In4AlN2As3 (space group Cm, #8), cadmium-on-indium substitution (Cd_In) (next to 4 As), 1-in-12 replacement
functional: DFT (r2SCAN)
near-Fermi-level density of states (DOS, window half-width ≈ 0.4 eV): 0.129 states/eV per atom